According to mBEEF, Mo substituting for Si in Si [Ia-3] (1 in 64) has a total spin moment per cell of 2.002 μB and a largest atomic spin magnetic moment of 1.493 μB. According to GAM, a lithium substitutional on silicon (Li_Si) (site 1 of 2) in silicon(IV) oxide [#19] (1 out of 8) has a total spin moment per cell of 3 μB and a largest atomic spin magnetic moment of 0.619 μB. At the vdW-DF2 level, a tungsten substitutional on aluminum (W_Al) (site 1 of 4) in kyanite (Al₂SiO₅) [#2] (1 out of 8) shows a total spin moment per cell of 3.004 μB and a largest atomic spin magnetic moment of 2.224 μB. At the PBEsol+SOC level, a neutral H vacancy in SrNiH6 [R-3m] (32-atom cell) shows a total spin moment per cell of 1 μB, a largest atomic spin magnetic moment of 0.450 μB and a largest magnitude of the atomic orbital moment μL of 0.042 μB. At the DSH level, Pt substituting for In (site 2 of 2) in γ-InSe [R3m] (1 in 14) shows a total spin moment per cell of 1 μB and a largest atomic spin magnetic moment of 0.495 μB. According to GGA-PBEsol, a manganese substitutional on copper (Mn_Cu) (site 1 of 2) in YbCu₂ [#194] (1 out of 24) has a total spin moment per cell of 3.74 μB and a largest atomic spin magnetic moment of 3.155 μB. According to r²SCAN+D4, a neutral N vacancy in Ca2NCl [P63/mmc] (32-atom cell) (remark: doubtful) has a total spin moment per cell of 0.333 μB and a largest atomic spin magnetic moment of 0.013 μB. At the GGA-PBEsol level, a neutral hafnium vacancy defect (Vac_Hf) in Hf₂Fe₃Sn [#194] (36-atom supercell) (remark: doubtful) shows a total spin moment per cell of 23.94 μB. According to WC, a neutral vanadium vacancy defect (Va_V) in alpha-lithium nitridovanadate (48-atom supercell) has a total spin moment per cell of 5 μB and a largest atomic spin magnetic moment of 0.727 μB. At the DFT-LDA level, a sulfur substitutional on chlorine (S_Cl) (site 1 of 2) in Li₆NCl₃ [#164] (1 out of 12) (remark: doubtful: the moment doesn't fit the electron count, so bands are partly filled on this k-mesh) shows a total spin moment per cell of 0.557 μB and a largest atomic spin magnetic moment of 0.048 μB. At the rMS-RPBEl level, Ba substituting for Rb in Rb2NiF5 [P4/mmm] (1 in 8) shows a total spin moment per cell of 5 μB and a largest atomic spin magnetic moment of 1.117 μB. At the AM05 level, Ti substituting for In (site 3 of 7) in In7AlP2Sb6 [Pm] (1 in 14) shows a total spin moment per cell of 0.926 μB and a largest atomic spin magnetic moment of 0.953 μB. At the GGA-PBEsol level, a gallium substitutional on zinc (Ga_Zn) in ordered RbMg₀.₅Zn₀.₅F₃ [#123] (1 out of 4) shows a total spin moment per cell of 1 μB and a largest atomic spin magnetic moment of 0.388 μB. According to SCAN+rVV10, a neutral yttrium vacancy defect (Vac_Y) (site 3 of 3) in diyttrium triselenide [#12] (30-atom supercell) has a total spin moment per cell of 1 μB and a largest atomic spin magnetic moment of 0.381 μB. At the GGA-PBEsol level, S substituting for Cl (site 1 of 2) in FrAuCl3 [I4/mmm] (1 in 24) shows a total spin moment per cell of 1 μB and a largest atomic spin magnetic moment of 0.490 μB. According to GGA-PBEsol, a neutral sulfur-on-gold antisite (S_Au) (site 1 of 2) in Tl₂Au₄S₃ [#59] (36-atom supercell) has a total spin moment per cell of 0.949 μB and a largest atomic spin magnetic moment of 0.204 μB. According to revTPSS, an aluminum substitutional on molybdenum (Al_Mo) in scheelite-type strontium molybdate(VI) (1 out of 4) has a total spin moment per cell of 3 μB and a largest atomic spin magnetic moment of 0.563 μB. At the DFT-LDA level, an indium substitutional on titanium (In_Ti) in vacancy-ordered double perovskite rubidium hexabromotitanate(IV) (1 out of 4) (remark: doubtful) shows a total spin moment per cell of 0.485 μB and a largest atomic spin magnetic moment of 0.046 μB. According to rVV10, a cadmium substitutional on germanium (Cd_Ge) in hexagonal germanium(IV) oxide (16.7% Cd doping) has a total spin moment per cell of 2 μB and a largest atomic spin magnetic moment of 0.420 μB. According to r2SCAN meta-GGA, a neutral selenium vacancy defect (Vac_Se) (next to 2 Mg and 2 Mn) in Mg₂MnSe₃ [#8] (30-atom supercell) (remark: not the ground state) has a total spin moment per cell of 25 μB and a largest atomic spin magnetic moment of 4.479 μB. According to GGA-PBEsol, a neutral rhodium interstitial (Rhᵢ) in BaRhO₆I [#149] (27-atom supercell) has a total spin moment per cell of 1 μB and a largest atomic spin magnetic moment of 0.306 μB. At the vdW-DF level, a rhenium substitutional on zinc (Re_Zn) in sphalerite (zinc monosulfide) (1 out of 16) shows a total spin moment per cell of 1 μB and a largest atomic spin magnetic moment of 0.629 μB. According to vdW-DF-C09, Si substituting for P in AgZnPO4 [I-4] (1 in 5) has a total spin moment per cell of 0.998 μB and a largest atomic spin magnetic moment of 0.120 μB. At the r²SCAN+rVV10 level, a neutral zinc vacancy defect (Vac_Zn) (site 3 of 3) in ScZn₃InO₆ [#160] (33-atom supercell) shows a total spin moment per cell of 2 μB and a largest atomic spin magnetic moment of 0.228 μB. According to GGA-PBEsol, a neutral oxygen interstitial (Oᵢ) in Hf₂WIrO₈ [#65] (24-atom supercell) has a total spin moment per cell of 0.000 μB and a largest atomic spin magnetic moment of 0.000 μB. According to HSE06 hybrid DFT, a neutral As vacancy (next to 4 Al) in InAl3As4 [I212121] (32-atom cell) (remark: doubtful) has a total spin moment per cell of 0.000 μB and a largest atomic spin magnetic moment of 0.000 μB. According to mBJ, Au substituting for Ca in rock-salt CaO [Fm-3m] (1 in 16) has a total spin moment per cell of 1 μB and a largest atomic spin magnetic moment of 0.417 μB. According to DD-r²SCANH, a neutral nitrogen vacancy defect (Vac_N) (next to 3 Al and 1 Ga) in GaAl₆BN₈ [#216] (32-atom supercell) (remark: doubtful: the run may have ended in a false, metastable or unconverged electronic or spin state) has a total spin moment per cell of 0.500 μB and a largest atomic spin magnetic moment of 0.045 μB. At the PBEsol+SOC level, neutral hydrogen at an interstitial site (Hᵢ) in potassium astatide [#225] (32-atom supercell) shows a total spin moment per cell of 0.956 μB and a largest magnitude of the atomic orbital moment μL of 0.020 μB. At the r2SCAN meta-GGA level, an indium substitutional on aluminum (In_Al) in MoCuAl₂ [#123] (6.25% In doping) (remark: doubtful) shows a total spin moment per cell of 5.419 μB. According to PBE0-1/3, neutral copper at an interstitial site (Cuᵢ) in tin dichloride [#12] (27-atom supercell) has a total spin moment per cell of 1 μB and a largest atomic spin magnetic moment of 0.192 μB. According to r2SCAN meta-GGA, Sc substituting for Mo in CaMoO4 [C2/c] (1 in 4) has a total spin moment per cell of 3 μB and a largest atomic spin magnetic moment of 0.630 μB.